Calculated properties

| compound | symmetry | system | method | work function [eV] |
|---|---|---|---|---|
| TiMoN2 | P-3m1 | (10-10) facet, 7.4 Å thick film | PBE | 4.29 |